DFT results

With HSE06 hybrid DFT, we obtain for Zn-site Sn near the a-Al₂O₃/a-InGaZn₄O₇ interface (2.7 Å into the amorphous InGaZn4O7 from interface 2, at a site bonded to 4 O) (remark: one site in one model; one charge is only metastable; the glass itself may hold the carrier; this method missed its lab check; includes rebonding) a charge transition level above the a-InGaZn₄O₇ VBM for +1 → +2, at the fixed geometry of the initial charge state of 0.45 eV, a reorganisation energy released in charge state +2 after vertical charge transition from +1 of 2.69 eV and a mass-weighted atomic displacement on charge capture or emission, ΔQ (+2/+1) of 19.3 amu^½ Å.